Simulation summary

cuprous chromite (1-102) with a barium zirconate (100) overlayer
functional: r2SCAN+rVV10
work of separation: 1.88 J/m^2
shortest distance across the interface: 2.05 Å
interface dipole barrier: -1.11 eV

hafnium oxide (010) [Pbca] with a silver pertechnetate (001) overlayer
functional: r2SCAN+rVV10
work of separation: 1.58 J/m^2
shortest distance across the interface: 2.11 Å
interface dipole barrier: -0.362 eV